Computed values

## Ni5Al3 (Cmmm), 0.2 at.% excess Al, with the a axis shorter than b
PBEsol + dilute-defect thermodynamics results
remark: the same calculation in r2SCAN missed its lab check on diffusion in compounds; a lower form of the defect may exist
apparent c-axis diffusion activation energy at 300 °C, Ni antisite–vacancy complex mechanism, formation plus migration: 4.24 eV